ScSe$_2$ in C2/m, no. 12, lithium at an interstitial site (Li$_{i}$) by the study of a defect (r2SCAN, against HSE06's band edges) => formation energy of the defect with the Fermi level at mid-gap, under growth conditions that favour it 0.36 eV, energy to form the interstitial from its elemental reservoir at a mid-gap Fermi level -2.03 eV
IrNTi$_3$ in Imma, no. 74 by DFT (PBEsol) => average volume per atom 13 A^3/atom